First-principles data

Within r2SCAN+rVV10, monoclinic Sr5SnTe6 (strontium tin telluride) in C2/m, monoclinic is found to have a bulk over shear modulus of 1.65, a longitudinal sound speed of 3.69 km/s, a transverse sound speed of 2.14 km/s, a mean sound speed of 2.37 km/s, a Debye temperature of 213 K and a minimum lattice thermal conductivity of 0.40 W/(m K).
Within r2SCAN meta-GGA, tetragonal YCoGe (yttrium cobalt germanide) in P4/nmm, tetragonal (remark: metallic, and in good metals electrons carry most of the heat) is found to have a bulk over shear modulus of 1.58, a longitudinal sound speed of 5.01 km/s, a transverse sound speed of 2.93 km/s, a mean sound speed of 3.25 km/s, a Debye temperature of 366 K and a minimum lattice thermal conductivity of 0.86 W/(m K).
Within r2SCAN meta-GGA, rhombohedral sodium hexafluorobismuthate (NaBiF6) in R-3, rhombohedral is found to have a bulk over shear modulus of 1.22, a longitudinal sound speed of 2.27 km/s, a transverse sound speed of 1.42 km/s, a mean sound speed of 1.56 km/s, a Debye temperature of 186 K and a minimum lattice thermal conductivity of 0.45 W/(m K).
Within r2SCAN meta-GGA, monoclinic Ti-Ta-Nb compound TiTaNb4 in C2/m, monoclinic (remark: metallic, and in good metals electrons carry most of the heat) is found to have a bulk over shear modulus of 6.08, a longitudinal sound speed of 4.66 km/s, a transverse sound speed of 1.71 km/s, a mean sound speed of 1.94 km/s, a Debye temperature of 221 K and a minimum lattice thermal conductivity of 0.66 W/(m K).
Within r2SCAN meta-GGA, orthorhombic Pd-In compound PdIn3 in Cmcm, orthorhombic (remark: metallic, and in good metals electrons carry most of the heat) is found to have a bulk over shear modulus of 2.97, a longitudinal sound speed of 3.53 km/s, a transverse sound speed of 1.70 km/s, a mean sound speed of 1.91 km/s, a Debye temperature of 204 K and a minimum lattice thermal conductivity of 0.50 W/(m K).
triclinic Al3Ba2O6F in P-1, triclinic was studied in r2SCAN meta-GGA, where its bulk over shear modulus equals 1.86, its longitudinal sound speed equals 5.75 km/s, its transverse sound speed equals 3.22 km/s, its mean sound speed equals 3.59 km/s, its Debye temperature equals 430 K and its minimum lattice thermal conductivity equals 1.1 W/(m K).
Within r2SCAN meta-GGA, K3PuO4(OH)2·2H2O in P21/c is found to have a bulk over shear modulus of 2.29, a longitudinal sound speed of 3.80 km/s, a transverse sound speed of 1.99 km/s, a mean sound speed of 2.23 km/s, a Debye temperature of 290 K and a minimum lattice thermal conductivity of 0.82 W/(m K).
tetragonal In2MgGeN4 in I-42m, tetragonal was studied in r2SCAN meta-GGA, where its bulk over shear modulus equals 2.14, its longitudinal sound speed equals 6.44 km/s, its transverse sound speed equals 3.45 km/s, its mean sound speed equals 3.86 km/s, its Debye temperature equals 481 K and its minimum lattice thermal conductivity equals 1.3 W/(m K).